DFT results

compound, space group, theory, result
SrCa2Ga2Al2, R-3m, r2SCAN, Ga 4s orbital occupancy per atom 1.2; occupied Ga 4s band center relative to the Fermi level -6.94 eV; Ga 4p orbital occupancy per atom 3.0; occupied Ga 4p band center relative to the Fermi level -2.43 eV; Al 3p orbital occupancy per atom 2.7; occupied Al 3p band center relative to the Fermi level -2.45 eV
PuWB4, Pbam, r2SCAN, B 2p orbital occupancy per atom 2.4; occupied B 2p band center relative to the Fermi level -4.48 eV